Calculated properties

According to HSE06, Sr2CaCoS6 (P21/c, No. 14) (remark: doubtful: the run may have ended in a false, metastable or unconverged electronic or spin state) has a calculated energy band gap of 0.0 eV.
At the PBEsol level, RbIBr6 (R-3m, No. 166) shows a lowest optical phonon frequency at Γ (imaginary shown as negative) of -39.94 1/cm, an onset energy of strong light absorption (abs. coeff. 10/μm) of 0.690 eV, a RI at 589 nm of 1.097, a RI at 193 nm of 1.930 and an extinction coefficient at 193 nm of 0.205.
According to PBEsol, rhodochrosite (MnCO3) (R-3c) (-2% uniaxial strain along [0001]) (remark: doubtful) has a m_h* (harmonic average over directions) of 3.076 m0.
At the TASK level, NaLi2CrO4 (I-42m, No. 121) (pressure: 10 GPa) shows an electronic DOS in a window of about ±0.2 eV centered on the Fermi energy of 0.498 states/eV per atom, a degree of spin polarisation around E_F of 100 % and a largest on-site spin moment of 1.111 μ_B.
At the SG4 level, Ca4Pd3PtZn2 (C2, No. 5) shows a ΔH_f of -0.6 eV atom⁻¹.
According to PBEsol, MnCu2 (Pnma, No. 62) (fixed MnPt2 cell) has a magnetic moment of 0.0 μB/atom.
According to SevenNet-0 (machine-learned potential), TiWCoCu (Pm, No. 6) (remark: doubtful: it relaxed to a cell whose proportions differ from the given one's by over 8%) has a polycrystalline shear modulus in the Voigt-Reuss-Hill approximation of 46.04 GPa, an E_Hill of 129.3 GPa, a Poisson's ratio (Voigt–Reuss–Hill average) of 0.405, a speed of sound (longitudinal, polycrystalline) of 5.154 km s⁻¹, a shear sound speed (polycrystalline) of 2.064 km s⁻¹ and a Debye temperature Θ_D from the average sound velocity of 291.6 K.
According to PET-OMAD-S (machine-learned potential), YAlN2 (C2/m, No. 12) has a lowest optical phonon frequency at Γ (imaginary shown as negative) of -233.7 1/cm.
At the PBEsol level, A-type lanthanum sesquioxide shows a calculated energy band gap of 3.8 eV. Experimentally, La2O3 (P-3m1) has a band gap of 5.5 eV.
At the G0W0+BSE level, zinc monoselenide (ZnSe) (I-43m, No. 217) shows a 589 nm reflectivity of 17.71 % and a RI at 589 nm of 2.453. When ZnSe (F-43m) is measured, the refractive index is 2.41 (infrared).
According to PBEsol, FeGaO4 (P21/c, No. 14) (fixed RuGaO4 cell) has a magnetic moment of 0.5 μB/atom.
At the SevenNet-0 (machine-learned potential) level, Mn2Fe3Sn3 (Pmmm) shows a cell volume per atom of 16 Å^3/atom.
According to CHGNet 0.3.0 (machine-learned potential), ordered Ge0.75Si0.25 (P21/m, No. 11) (+2% (001) biaxial strain, out-of-plane dimension fixed) has a strain energy of 5.490 meV per atom and an avg. in-plane stress (+ = tension) of 1.871 GPa.
According to r²SCAN, La2FeCoO6 (R-3) (-0.75% uniaxial strain along [0001]) has a lattice parameter a of 5.502 Å, a c-axis length of 13.09 Å, a volumetric mass density of 7.093 g cm⁻³, a mean nearest-neighbour distance of 2.032 Å, a distance from lanthanum to the closest atom in its first coordination shell of 2.436 Å and a d_max from La to its first coordination shell of 2.735 Å.
At the N12 level, MgFe2Pd9 (I4/mmm, No. 139) (ordered, space group I4/mmm, 67% unlike pairs) shows a magnetic moment of 0.7 μB/atom.
According to r²SCAN, GaAl3BP5 (R3m, No. 160) (-1% biaxial strain parallel to (10-10)) has a cell volume per atom of 18 Å^3/atom.
According to PBEsol, niobium gallium carbide MAX phase (P63/mmc, No. 194) (under uniaxial strain of -1% in the [0001] direction) has a cell volume per atom of 14 Å^3/atom.
According to r2SCAN+rVV10, Ni5LiP (P4/mmm, No. 123) (under uniaxial strain of +4.5% in the [110] direction) has an electronic DOS in a window of about ±0.2 eV centered on the Fermi energy of 0.841 states/eV per atom, a degree of spin polarisation around E_F of -55.89 %, a largest on-site spin moment of 0.481 μ_B, a strain energy of 11.36 meV per atom and a uniaxial stress (tension positive) of 6.715 GPa.
At the PBEsol+DMFT level, Co3Ir2Si5 (C2/m, No. 12) (under uniaxial strain of +1.6% in the [100] direction) shows a calculated energy band gap of 0.0 eV.
At the PBEsol level, InCrO2 (C2/m, No. 12) (-0.75% biaxial strain parallel to (010)) shows a calculated energy band gap of 0.0 eV.
According to PBEsol, Co2AgCu (P4mm, No. 99) has an electronic DOS in a window of about ±0.2 eV centered on the Fermi energy of 0.723 states/eV per atom, a ⟨v_F⟩ of 3.762 10⁵ m/s, a degree of spin polarisation around E_F of -54.93 %, a largest on-site spin moment of 1.595 μ_B, an orbital moment of the most magnetic element of 0.059 μ_B and a polycrystalline shear modulus in the Voigt-Reuss-Hill approximation of 67.36 GPa.
At the HSE06 level, KSiO2H (Cmcm, No. 63) (remark: doubtful: it relaxed to a cell whose proportions differ from the given one's by over 8%) shows a calculated energy band gap of 6.2 eV.
According to PBEsol, Zn2Ni12CuAg (Cmmm, No. 65) has a cell volume per atom of 11 Å^3/atom.
At the rev-vdW-DF2 level, AlSBr (P21/m, No. 11) (fixed AlSCl cell) shows a polycrystalline shear modulus in the Voigt-Reuss-Hill approximation of 13.50 GPa, an E_Hill of 34.89 GPa and a Poisson's ratio (Voigt–Reuss–Hill average) of 0.292.